Computed values

TaSe$_4$ (P4/mcc) was studied in r²SCAN, where its B$_0$ equals 55 GPa.
The (001) surface of BiBa$_3$As$_4$ (Immm) was studied in r2SCAN+rVV10, where its E$_{surf}$ equals 0.57 J m⁻².